DFT results

1. C on Ga's site with added H near the interface of SiO2 on the polar faces of GaN, depth 3.7 Å in the GaN, Ga-polar (0001) face against SiO₂, interface 1: TASK (remark: one site in one model; shallow levels aren't counted; the passivant doesn't stay bonded at the defect) stable charge state at the VBM of GaN 2 e, stable charge state at the CBM of GaN 0.00 e
2. Ga vacancy with 2 extra H atoms near the Al₂O₃/GaN(0001) interface, depth 3.4 Å in the GaN, Ga-polar (0001) face against Al₂O₃, interface 1: TASK (remark: one site in one model; shallow levels aren't counted; includes a wider rearrangement of the stack) stable charge state at the VBM of GaN 5 e, stable charge state at the CBM of GaN -1 e
3. H interstitial near the interface of pseudomorphic Al₀.₅Ga₀.₅N with GaN(0001), 6.3 Å into Al₀.₅Ga₀.₅N from interface 1, Ga-face (0001) GaN against Al₀.₅Ga₀.₅N, bonded to 1 Ga + 1 N at charge +1 and to 2 Al + 1 Ga at charge -1: HISS (remark: one site in one model; shallow levels aren't counted; its depth differs with its charge) stable charge state at the VBM of GaN 1 e, stable charge state at the CBM of GaN -1 e
4. O_i near the Al₂SiO₅/GaN(0001) interface, 5.4 Å into the GaN from interface 2, the N face, (000-1), of GaN against Al2SiO5, bonded to 4 Ga at charge +2, bonded to 3 Ga at charge -2: r²SCAN (remark: one site in one model; shallow levels aren't counted; includes a wider rearrangement of the stack; the defect moves or rebonds away from this site) stable charge state at the VBM of GaN 2 e, stable charge state at the CBM of GaN -2 e